With rev-vdW-DF2, we obtain for the reaction Al(CH3CH(CH2)CH3)2(acac)* → Al(CH3CH(CH2)CH3)(acac)* + CH3CH(CH2)CH3* on Al/Ni-terminated NiAl(110) (acac: acetylacetonate) a transition-state Al–C bond length for the bond being broken of 2.63 angstrom, a magnitude of the imaginary vibrational wavenumber at the saddle point, slab kept rigid of 55 1/cm, a Bader charge on the adsorbate in the transition state (net) of -1.29 e and a zero-point energy contribution to the forward activation barrier of -0.04 eV.
Calculations on the elementary step Al(C2H5)3Br* + ScBr2* → Al(C2H5)2Br* + Sc(C2H5)Br2* on Al/Sc-terminated Al3Sc(111) with rev-vdW-DF2 (remark: the saddle is only one stage's, and another may be higher; DFT didn't follow the whole path) yield a transition-state Al–C bond length for the bond being broken of 3.02 angstrom, a C–Sc distance in the transition state, forming bond of 2.28 angstrom, a magnitude of the imaginary vibrational wavenumber at the saddle point, slab kept rigid of 44 1/cm, a Bader charge on the adsorbate in the transition state (net) of -0.58 e and a zero-point energy contribution to the forward activation barrier of -0.03 eV.
Calculations on Al(C2H5)2F(a) → Al(C2H5)F(a) + C2H5(a) at the Al-terminated RuAl(100) surface with rev-vdW-DF2 yield a transition-state Al–C bond length for the bond being broken of 3.43 angstrom, a magnitude of the imaginary vibrational wavenumber at the saddle point, slab kept rigid of 38 1/cm, a Bader charge on the adsorbate in the transition state (net) of -1.54 e and a zero-point energy contribution to the forward activation barrier of -0.02 eV.
With rev-vdW-DF2, we obtain for CH3 transfer from adsorbed Al(Me-amd)(CH3) to the Al/Rh-terminated RhAl(110) surface to form adsorbed Al(Me-amd) (Me-amd: N,N'-dimethylacetamidinate) a transition-state Al–C bond length for the bond being broken of 2.67 angstrom, a magnitude of the imaginary vibrational wavenumber at the saddle point, slab kept rigid of 149 1/cm, a Bader charge on the adsorbate in the transition state (net) of 0.39 e and a zero-point energy contribution to the forward activation barrier of -0.05 eV.